- trigonal Y2HfH7 (yttrium hafnium hydride) (space group P-3m1, no. 164), (01-12) surface plane: r2SCAN workfunction 2.3 eV
- monoclinic VRu2B (vanadium ruthenium boride) (space group P2_1/c, no. 14): r2SCAN (remark: the magnetic order is undecided) largest site-resolved magnetic moment 0.24 μ_B, saturation magnetic polarisation J_s 0.00 T, magnitude of the spin polarization at the Fermi level 0.00 %, energy gain of the FM state over the most stable alternative spin configuration -3 meV per magnetic atom